Simulation summary

| crystal | symmetry | theory | largest principal Born effective charge of W [e] |
|---|---|---|---|
| Gd2W4O15 | #14 | derived from Berry phases for the Born charges (r²SCAN+U) | 5.79 |